At the r²SCAN level, an isolated Se impurity in rhombohedral C3Ga2V5 (R-3m) shows a heat of solution of Se on C's site of 3.29 eV, a heat of solution of Se on C's site at saturation of 4.51 eV and a change of volume by one atom of Se on C's site of 14.5 Å³.